Formula	Space group	Functional	Lowest optical phonon at the zone centre (negative if imaginary) [cm⁻¹]
Pt2GeSi	Pmma	PET-OMat-S (machine-learned potential)	39.72
rutile germanium(IV) oxide	P4$_{2}$/mnm, tetragonal	DFT (PBEsol)	151.3
Al$_{3}$Ge	P6$_{3}$/mmc, hexagonal	MACE-MPA-0 (machine-learned potential)	55.79
Sc$_{3}$InN$_{4}$	I4/mmm, tetragonal	DFT (PBEsol)	169.6